r2SCAN-D4//ωB97X-D3(BJ) gives gas-phase protolytic ligand exchange between ZrCl4 and (CH3)3CNH2 forming Zr((CH3)3CNH)Cl3 and HCl (remark: the same calculation in ωB97M-V missed its lab check on activation energies; the saddle lies below the separated products) an activation enthalpy at 298 K relative to the separated reactants on the singlet surface of 56.6 kJ/mol. CCSD(T)//ωB97X-D3(BJ) predicts that the exchange reaction SiHCl3(g) + Ga(CH3)3(g) → SiHCl2CH3(g) + Ga(CH3)2Cl(g) (remark: not checked against measurements; its basis overbinds saddles with such heavy atoms, so the barrier is probably too low) has an activation enthalpy at 298 K relative to the separated reactants on the singlet surface of 96.0 kJ/mol.